## [Pd(C$_2$HO$_4$)(H$_2$O)$_3$]⁺(aq), square planar, singlet, ligand bound by 1 carboxyl O, protonated at carboxyl O; ligand, in any protonation state: oxalate
B3LYP-D4/C-PCM with no outer waters results
r(Pd–O_carboxyl): 2.001 Å
minimum Pd–O(H2O) bond distance: 2.035 Å
longest Pd–OH2 bond length: 2.060 Å